DFT results

According to DD-RSH-CAM with spin-orbit coupling, niobium oxyphosphate (space group I-4m2) has a computed DD-RSH-CAM minimum direct gap minus fundamental gap of 0.46 eV.